First-principles data

When the (100) surface of Cs2CdGeTe4 in I-42m (9.0 Å film) is calculated with r²SCAN+D3(BJ), the electron affinity is 3.75 eV.
We ran DFT-HSE06 on the (100) surface of Ga2Al3P5 in C2 (8.6 Å film) and found that its electron affinity is 4.44 eV.
We ran DFT-r2SCAN on Cu substituting for Cd in CdO in Fm-3m (1 in 16) and found that its unit-cell parameter a is 4.687 Å, its mean dopant-site bond length (CN = 6) is 2.223 Å and its per-atom volume change ΔV/V0 is -1.233 %.
When Cd_{In} (site 2 of 3) in Ba2AgZn3In4 in C222 (on 1 of 12 sublattice sites) is calculated with DFT-PBEsol, the unit-cell parameter a is 6.647 Å, the b is 6.669 Å, the lattice parameter c is 11.24 Å, the mean dopant-site bond length (CN = 4) is 2.789 Å and the per-atom volume change ΔV/V0 is -0.315 %.
When CuZnGaS3 in Cm is calculated with DFT-r2SCAN, the mean atomic volume is 19.0 A^3/atom.
When a ScSH(11-20) slab in P-6m2 (film thickness 5.2 Å) is calculated with DFT-HSE06, the surface formation energy is 1.32 J m-2.
We ran r²SCAN+rVV10 on Fe_{Cu} in CuInCrS4 in Imma (on 1 of 4 sublattice sites) and found that its N(E) within ~0.4 eV of EF is 0.382 states/eV per atom, its spin polarization P close to the Fermi level is 49.92 %, its total spin moment ms of the cell is 15.03 μ_B and its maximum site-projected spin moment is 3.622 μ_B.
When FeCo2Ge2 in Pmma is calculated with DFT-r2SCAN, the unit-cell parameter a is 4.974 Å, the b is 3.794 Å and the lattice parameter c is 6.716 Å.
We ran DFT-HSE06 on Si_{C} in Y2CS in P6_3/mmc (on 1 of 8 sublattice sites) (remark: doubtful: it includes the strain energy of another functional's geometry) and found that its energy of substitution is 1.07 eV.
We ran r²SCAN+SOC on Si6GeSn5 in Cm and found that its N(E) within ~0.4 eV of EF is 0.092 states/eV per atom.
When Ge4Sn5SiC6 in Cm is calculated with DFT-r2SCAN, the density ρ is 6.021 g cm⁻³, the average nearest-neighbor distance is 1.942 Å, the unit-cell parameter a is 10.38 Å, the b is 7.201 Å, the lattice parameter c is 8.893 Å and the angle β between the conventional lattice vectors a and c is 125.2 deg.
We ran DFT-HSE06 on a neutral O vacancy (site 3 of 3) in BaSrAl4O8 in Imm2 (28-atom cell) and found that its theoretical max. energy gap near EF is 4.211 eV and its theoretical E_LUMO − E_HOMO is 4.211 eV.